Simulation summary

## otherwise H-covered Si(110), loss peak (mostly the antisymmetric C-H stretch of CH3 bonded to Si) in the infrared difference spectrum (after less before, reacting groups only, field normal to the surface, 20 cm-1 line width) of the step SiH2CH3* → SiH* + CH4(g) (at two bonded surface atoms (Si-SiH2CH3 and Si-H)), 1.3 nm² cell
r²SCAN+rVV10 results
remark: not checked against measurements; this method's intensities are noisy on Si and Ge, and weak ones by twofold or more; the product may have lower forms
infrared intensity lost (per cell, as that of one line of the same height): 2.0 km/mol

## α-cristobalite SiO2(101) with 4.9 single silanols per nm², loss peak (mostly the O-H stretch of weakly hydrogen-bonded OH bonded to Si) in the infrared difference spectrum (after less before, reacting groups only, field normal to the surface, 20 cm-1 line width) of the step O-H* + RuCp2 → O-Ru(C5H5)* + CpH, 1.6 nm² cell
r²SCAN+rVV10 results
remark: not checked against measurements; the product may have lower forms
infrared intensity lost (per cell, as that of one line of the same height): 18 km/mol